First-principles data

Compound, Case, Theory, Remark, "Log10 of the reaction probability per collision from the gas (300 °C, if the layer doesn't block it)"
reaction MoCp2Cl2* → Mo(cyclo[CCHCHCHCH])CpCl2* + H* on Mo(110) precovered with 9.1 CO per nm², 1.75 nm² cell, harmonic transition-state theory on optB88-vdW//rev-vdW-DF2, "the same calculation in rev-vdW-DF2 missed its lab check on clean surfaces' barriers; any barrier to entering the layer is left out; may be too fast, as any rise to the separated fragments isn't counted", 0.0